Calculations on an O vacancy in amorphous InGaZnO4 of low density (4.75 g/cm³) (168-atom sample no. 3) with HSE06 + transition-state theory with r²SCAN prefactors (remark: a learned potential made the glass; not checked against measurements) yield a log10 of the defect diffusivity in cm²/s, charge +2, 100 °C of -21.6, a log10 of the defect diffusivity in cm²/s, charge +2, 200 °C of -16.9, a log10 of the defect diffusivity in cm²/s, charge +2, 300 °C of -14.0 and a log10 of the defect diffusivity in cm²/s, charge +2, 400 °C of -11.9.
Calculations on an ordered monolayer of the silanetriol C2H8O3Si (O-H* + R-Si(OH)3 → O-Si(OH)2R* + H2O, R = ethyl) on α-quartz SiO<sub>2</sub>(0001) with a surface concentration of geminal silanols of 9.7 × 10¹⁴ cm⁻² with BEEF-vdW on rev-vdW-DF2 geometries (remark: this kind of calculation missed its lab check; the silanes aren't cross-linked) yield an energetically most favourable coverage on a per-molecule basis, of 3.25 and 4.87 of 3.25 molecules/nm².